cubic AlLiRb2Cl6 [Fm-3m] | PBEsol | computed minimum vertical band gap: 4.059 eV
tetragonal ZrO2, sheared by +1.5% between the [100] and [001] axes | TASK | computed minimum vertical band gap: 5.357 eV; vs measured: ZrO2 (tetragonal, P42/nmc): smallest direct gap 5.87 eV (film, nanostructure, 5 nm layers in Al2O3 nanolaminate, Al2O3 absorption subtracted, optical transmission and reflection)